First-principles data

alpha-Al₂O₃ [R-3c, rhombohedral], substitutional carbon impurity at the aluminum site (C_Al), charge 0, spin 1/2, about C3 symmetry, nucleus: Al with 6 O at 1.83 to 1.97 Å, 2.95 Å from the atom with the most spin, mean of 3 alike by DD-PBE0 on HSE06 geometries -> e²qQ/h of ²⁷Al 5.62 MHz, ∫(ρ↑ − ρ↓) dV over the atom's Voronoi cell 0.003 electrons
wurtzite AlN [P6₃mc, hexagonal], nitrogen interstitial (Nᵢ), charge +1, spin 1, about Cs symmetry, nucleus: Al with 4 N at 1.84 to 1.89 Å, 1.89 Å from the atom with the most spin, mean of 2 alike by DD-PBE0 on HSE06 geometries -> e²qQ/h of ²⁷Al 13.2 MHz, ∫(ρ↑ − ρ↓) dV over the atom's Voronoi cell 0.027 electrons